DFT results

InNa₂PS₄ (space group I4̄2m) / DFT (LDA) (remark: doubtful) / hole mass (harmonic mean over directions): 1.038 m_e
NaScTe₂ (space group P4̄2₁m) / MS-B86bl / hole mass (harmonic mean over directions): 0.395 m_e
Sc2InAlN4 (space group P2/m) / MN15-L (remark: doubtful) / hole mass (harmonic mean over directions): 0.475 m_e
PbInScCl₆ (space group P312) / DFT (LDA) (remark: doubtful: it relaxed to a cell whose proportions differ from the given one's by over 8%) / hole mass (harmonic mean over directions): 1.791 m_e / shear modulus (Hill average): 5.24 GPa / Young's modulus (Hill average): 14.66 GPa / elastic constant C11: 42.14 GPa / elastic constant C12: 34.29 GPa
InCuMgTe₃ (space group Cm) / DFT (LDA) / hole mass (harmonic mean over directions): 0.169 m_e
Zn₂CdS₃ (space group P3m1), +1.6% biaxial strain in the (11-20) plane / DFT-PBEsol / hole mass (harmonic mean over directions): 0.391 m_e / energy relative to the unstrained cell: 3.820 meV/atom / mean in-plane stress, positive in tension: 1.977 GPa
barium dititanate (space group Pmmn) / DFT-r2SCAN / hole mass (harmonic mean over directions): 2.030 m_e
Sr₂SiN₂F₂ (space group P3̄m1) / DFT-r2SCAN (remark: doubtful) / hole mass (harmonic mean over directions): 4.002 m_e